Calculated properties

r²SCAN gives Li2BaGeS4 [No. 121] a formation energy of -1.46 eV per atom.
r²SCAN gives CaIrB [Cmce] an a* minus b* in the CIE L*a*b* colour space of -1.